Computed values

## alpha-quartz germanium oxide [No. 152], cadmium atom occupying a germanium lattice site, 16.7% Cd substitution
rVV10 results
net spin moment of the cell: 2 μB
largest spin moment on one atom: 0.420 μB

## Sn2Pt2S7Te [Cm]
HSE06 results
calculated widest gap near the Fermi level: 1.166 eV
calculated gap between filled and empty levels: 1.166 eV

## ThCr2Si2-type Ru₂BaAs₂, (101) surface plane, 3.9 Å thick
PBEsol results
electron affinity: 4.27 eV

## TiMoAlC [P63mc], (11-20) surface, 6.0 Å film
HSE06 results
work function: 3.59 eV

## copper chromium selenide Cu₂CrSe₄, bismuth atom occupying a copper lattice site in a sheet, sublattice concentration 1/8
HSE06 results
ionization energy: 5.50 eV

## GeSi₃C₃Sn [No. 5], phosphorus atom occupying a carbon lattice site (site 4 of 4), sublattice concentration 1/12
r²SCAN+rVV10 results
substitution energy: -0.54 eV

## SrNi2Si [Pmmn], neutral Si-on-Ni antisite, 32-atom cell, from the pure elements
r2SCAN results
defect formation energy: 0.25 eV

## L10 CoPt [P4/mmm], Be substituting for Co, 1 in 16
PBEsol results
substitution energy: -0.69 eV

## Ta-Pt compound TaPt₅ [No. 12], (100) surface plane, 12.6 Å thick
r2SCAN results
work function: 5.16 eV

## lithium zinc gallium selenide LiZn₂GaSe₄ [No. 121], aluminum atom occupying a gallium lattice site, sublattice concentration 1/4
N12 results
remark: doubtful: it includes the strain energy of another functional's geometry
substitution energy: -0.36 eV

## AgAsO₃ [No. 12], (110) surface plane, 8.2 Å thick
r2SCAN results
calculated smallest direct gap: 1.787 eV

## CdZnGeO4 [Imma], Hg substituting for Zn, 1 in 4
HSE06 results
remark: doubtful: it includes the strain energy of another functional's geometry
substitution energy: 3.31 eV

## B19 VPt [Pmma]
optB86b-vdW results
remark: doubtful: it includes the strain energy of another functional's geometry
energy of formation: -0.56 eV/atom

## niobium chromium boride Nb₂CrB₂ [No. 127]
PBEsol results
density of states within about 0.4 eV of the Fermi level: 0.357 states/eV per atom

## Ca3Cu2Ga9 [Immm], Si substituting for Ga (6-fold site), 5.56% Si
r2SCAN results
density of states within about 0.4 eV of the Fermi level: 0.265 states/eV per atom

## Ta-Co-Cu-Al compound TaCoCuAl [No. 216], rhodium atom occupying a cobalt lattice site, sublattice concentration 1/8
AM05 results
remark: doubtful: it includes the strain energy of another functional's geometry
substitution energy: -0.56 eV

## Si₆CSn₂Ge₃ [No. 5]
WC results
remark: doubtful: it includes the strain energy of another functional's geometry
energy of formation: 0.17 eV/atom

## ordered K₀.₅Rb₀.₅Co₂Se₂ [No. 65]
HSE06 results
net moment: 1.00 μB/atom

## Fe-Rh-Pd compound Fe₂RhPd [No. 123], gold atom occupying a palladium lattice site, sublattice concentration 1/8
PBEsol results
substitution energy: 0.29 eV

## rubidium mercury oxide Rb₄Hg₂O [No. 12], (010) surface plane, 6.3 Å thick
HSE06 results
work function: 2.04 eV

## CsCl-type PdCa [No. 221], neutral interstitial nitrogen, 32-atom host supercell
SG4 results
density of states within about 0.4 eV of the Fermi level: 0.383 states/eV per atom

## UNi4Sn [F-43m], Bi substituting for Sn, 1 in 4
PBEsol results
lattice constant a: 6.971 Å
mean distance from the doped site to its 16 nearest neighbours: 2.957 Å
change in volume per atom: 1.129 %

## Ga4AlN2P3 [R3m], (11-20) surface, 7.2 Å film
PBEsol results
surface energy: 0.57 J/m2

## NiTeO4 [Imma], (110) surface, 6.4 Å film
HSE06 results
remark: not the ground state
ionization energy: 6.91 eV

## Zr-In compound Zr₅In₃ [No. 69]
HSE12 results
density of states within about 0.2 eV of the Fermi level: 0.665 states/eV per atom

## Pt-Co-Ni-Cu compound PtCoNiCu₃ [No. 8]
PBEsol results
calculated band gap: 0.00 eV

## La₂NTe [No. 129], (001) surface plane, 9.3 Å thick
MACE-MPA-0 (machine-learned potential) results
surface energy: 0.16 J/m2

## CdGe₂O₅ [No. 2]
HSE06 results
volume: 11.3 Å³/atom

## CaFeSn3 [I4mm], neutral Fe vacancy, 25-atom cell
PBEsol results
density of states within about 0.4 eV of the Fermi level: 0.677 states/eV per atom
spin polarisation near the Fermi level: -25.41 %
net spin moment of the cell: 3.629 μB
largest spin moment on one atom: 1.055 μB

## GaAl3As2Sb2 [P3m1]
r2SCAN results
remark: doubtful: the gap is so narrow that the bands may be crossed or inverted
calculated band gap: 0.10 eV

## Pt2AgCuAl4 [Pmm2], Ge substituting for Al (site 4 of 4), 1 in 16
r2SCAN results
substitution energy: 1.35 eV

## La-Pt-Ag compound LaPt₄Ag [No. 216], gold atom occupying a silver lattice site, sublattice concentration 1/4
r²SCAN+D3(BJ)-ATM+SOC results
density of states within about 0.4 eV of the Fermi level: 0.551 states/eV per atom